DFT results

## Ra₂LaOsO₆ (space group Fm3̄m), +3% biaxial strain in the (001) plane
DFT-PBEsol results
theoretical VBM–CBM gap: 0.00 eV

## CoPt₂In₃ (space group P3̄m1)
HSEsol results
theoretical VBM–CBM gap: 0.00 eV

## VRuPdSi3 (space group Pmm2), on the lattice of VRuCoSi3
DFT-PBEsol results
theoretical VBM–CBM gap: 0.00 eV

## ZrTeFI (space group P1)
vdW-DF3-opt1 results
theoretical VBM–CBM gap: 0.68 eV

## ZrNb₂ReS₈ (space group P3m1), +2.25% shear strain between [1-100] and [11-20]
v2-sregTM results
theoretical VBM–CBM gap: 0.00 eV

## CsHgCl3 (space group Pm-3m), on the lattice of CsPbCl3
DFT-PBEsol results
theoretical VBM–CBM gap: 0.00 eV

## K₂TeBrCl₅ (space group I4mm), +1.2% uniaxial strain along [100]
GW (G0W0 from r²SCAN) results
theoretical VBM–CBM gap: 3.96 eV

## Sr2Zn2InGa5 (space group C2)
r²SCAN+SOC results
theoretical VBM–CBM gap: 0.00 eV